the gas-phase dissociative ionization e⁻ + TaH2F3 → TaHF3 + H⁺ + 2 e⁻ was studied in r2SCAN-D4//ωB97X-D3(BJ) (remark: not checked against measurements), where its thermochemical threshold at 0 K equals 16.44 eV.
the gas-phase dissociative electron attachment e⁻ + CHFBr2 → CHFBr + Br⁻ was studied in r2SCAN-D4//ωB97X-D3(BJ) (remark: not checked against measurements), where its thermochemical threshold at 0 K equals -0.67 eV.